The reaction Hf(OtBu)4 → C16H35HfO4* + H* (by C-H scission; Hf(OtBu)4 = tetrakis(tert-butoxo)hafnium) at a full inhibitor layer of pyridine (bound by pyridine → C5H4N* + ½ H2; 4.7 per nm²) on bare Cu(111) (1.48 nm² cell, gas at 10 Pa) was studied in transition-state theory on rev-vdW-DF2//r2SCAN+rVV10 (remark: not checked against measurements; a higher saddle may lie on the way; the inhibitors move aside, over an unknown barrier; with estimated vibrations), where its activation energy for reaction out of the adsorbed state from the Arrhenius equation at 250 °C equals 3.19 eV, its log10 of the rate constant from the adsorbed state in s⁻¹ at 250 °C equals -19.1, its log10 of the reverse rate constant in s⁻¹ at 250 °C equals 9.8 and its decadic logarithm of the reaction probability per incident molecule at 250 °C equals -34.0.
the Rb–Xe pair (neutral atoms, isolated) (lowest state found, referenced to the free atoms) was studied in scalar-relativistic ωB97M-V (remark: not checked against measurements), where its E<sub>int</sub> at R = 0.7 Å equals 1008.2 eV, its E<sub>int</sub> at R = 0.8 Å equals 617.3 eV, its E<sub>int</sub> at R = 0.9 Å equals 397.2 eV, its E<sub>int</sub> at R = 1 Å equals 268.5 eV, its E<sub>int</sub> at R = 1.1 Å equals 187.9 eV and its E<sub>int</sub> at R = 1.2 Å equals 133.9 eV.
the formation of CH<sub>3</sub>CH<sub>2</sub>O* and H* from CH<sub>3</sub>CH<sub>2</sub>OH* on the Ru(0001) slab with Cp preadsorbed at a surface density of 1.9 nm⁻² (in-plane cell area 1.59 nm²) was studied in harmonic transition-state theory on RPBE//rev-vdW-DF2, where its log10 of the backward rate constant in site⁻¹ s⁻¹ at 300 °C and unit coverages equals 4.5.
Within r²SCAN, substitutional magnesium in Si (overall spin moment 2 μB when the defect charge is 0, 1 μB when it is -1) (remark: the spin is unsure; such values missed their lab check) is found to have a luminescence band width at 0 K for capture of a hole by the defect with charge -1 of 0.08 eV.